{"formula": "SrAsH", "sg": "R3m", "xc": "PBEsol", "effective mass of electrons [m_e]": 0.34}
{"formula": "PbHg2ZnTe4", "sg": "I-4", "xc": "HSE06", "remark": "doubtful", "effective mass of electrons [m_e]": 0.35}